## an O vacancy near the interface of SiO2 on Si(001) (model 3), 5.6 Å into the amorphous SiO2 from interface 1
r²SCAN results
remark: one site in one model; shallow levels aren't counted
stable charge state throughout the Si band gap: 0.00 e